{"compound": "AlTaO4 (aluminium tantalate)", "space_group": "Cmmm", "method": "DFT-r2SCAN", "enthalpy of formation [eV atom⁻¹]": -3.16}
{"compound": "Mg4Pd12B", "space_group": "Im-3m", "method": "DFT-r2SCAN", "enthalpy of formation [eV atom⁻¹]": -0.53}
{"compound": "MgInPTe", "space_group": "Pmn21", "method": "r2SCAN+rVV10", "enthalpy of formation [eV atom⁻¹]": -0.63}
{"compound": "YPtIn", "space_group": "P-62m", "method": "DFT-r2SCAN", "enthalpy of formation [eV atom⁻¹]": -1.13}
{"compound": "Ta14Te7Se19", "space_group": "P1", "method": "DFT-r2SCAN", "enthalpy of formation [eV atom⁻¹]": -0.77}
{"compound": "ScTi5N6", "space_group": "C2/m", "method": "DFT-r2SCAN", "enthalpy of formation [eV atom⁻¹]": -1.98}
{"compound": "GdBi17Te17Se18S", "space_group": "P1", "method": "r2SCAN+rVV10", "enthalpy of formation [eV atom⁻¹]": -0.35}
{"compound": "K4CuCl5", "space_group": "Cmcm", "method": "DFT-r2SCAN", "enthalpy of formation [eV atom⁻¹]": -1.88}
{"compound": "Cr2GeO6", "space_group": "Pmn21", "method": "DFT-r2SCAN", "enthalpy of formation [eV atom⁻¹]": -2.05}
{"compound": "LaRu2P2", "space_group": "Immm", "method": "DFT-r2SCAN", "enthalpy of formation [eV atom⁻¹]": -1.13}
{"compound": "NaCo8Al6Sb2", "space_group": "P4/mmm", "method": "DFT-r2SCAN", "enthalpy of formation [eV atom⁻¹]": -0.35}
{"compound": "GaTi15O32", "space_group": "Cm", "method": "r2SCAN+U", "enthalpy of formation [eV atom⁻¹]": -3.17}
{"compound": "BaCN2 (barium cyanamide)", "space_group": "C2/m", "method": "r2SCAN+rVV10", "enthalpy of formation [eV atom⁻¹]": -0.95, "measured": "BaCN2 (phase not stated): formation enthalpy -63.8 kcal/mol (298 K)"}
{"compound": "Y8ThC2N4F6", "space_group": "C2/m", "method": "DFT-r2SCAN", "enthalpy of formation [eV atom⁻¹]": -2.56}
{"compound": "CaPbBi2Mn4Al2O16", "space_group": "Pm", "method": "r2SCAN+U+rVV10", "enthalpy of formation [eV atom⁻¹]": -2.15}
{"compound": "Ni13In9", "space_group": "P-3m1", "method": "DFT-r2SCAN", "enthalpy of formation [eV atom⁻¹]": -0.12}
{"compound": "CaCu31", "space_group": "Pm-3m", "system": "no spin", "method": "DFT-r2SCAN", "enthalpy of formation [eV atom⁻¹]": 0.04}
{"compound": "YAlAs2", "space_group": "P3m1", "method": "DFT-r2SCAN", "enthalpy of formation [eV atom⁻¹]": -0.96}
{"compound": "Na2PbS2", "space_group": "C2/c", "method": "DFT-r2SCAN", "enthalpy of formation [eV atom⁻¹]": -1.02}
{"compound": "NiAs-type cobalt arsenide", "method": "DFT-r2SCAN", "enthalpy of formation [eV atom⁻¹]": -0.17, "measured": "CoAs (Pnma): formation enthalpy -40.6 kJ/mol (298.15 K)"}
{"compound": "LaWN3", "space_group": "Pna21", "method": "DFT-HSE06", "enthalpy of formation [eV atom⁻¹]": -1.02}
{"compound": "V14N15", "space_group": "P-6m2", "method": "DFT-r2SCAN", "enthalpy of formation [eV atom⁻¹]": -1.25}
{"compound": "MgTi2N3", "space_group": "C2/m", "method": "DFT-r2SCAN", "enthalpy of formation [eV atom⁻¹]": -1.71}
{"compound": "BiTi8O7", "space_group": "Cmmm", "method": "DFT-r2SCAN", "enthalpy of formation [eV atom⁻¹]": -2.46}